Simulation summary

According to PBEsol, Pt8 Rh1 (I4/mmm, no. 139) has a bulk modulus B0 of 290 GPa.
At the PET-OMat-S (machine-learned potential) level, Ir1 Nb9 (C2/m, no. 12) shows a bulk modulus B0 of 191 GPa.
According to PET-OMat-S+D3(BJ) (machine-learned potential), Mg7 S2 Se2 Te3 (R3m, no. 160) has a bulk modulus B0 of 44 GPa.
According to PBEsol, Ag3 Mn3 S8 V1 (R-3m, no. 166) has a bulk modulus B0 of 61 GPa.
According to AM05, SrTe3 (P-421m) (remark: doubtful: this method may have relaxed the cell to another structure than the given one) has a bulk modulus B0 of 28 GPa.
According to MACE-MPA-0 (machine-learned potential), Mn3Si (trimanganese silicide) (Pm-3n, no. 223) has a bulk modulus B0 of 158 GPa.
According to MACE-MPA-0 (machine-learned potential), Zn4BiSe2Cl (I4/mmm) has a bulk modulus B0 of 55 GPa.
According to PBEsol, Cd3Zn2S5 (I-4m2) has a bulk modulus B0 of 68 GPa.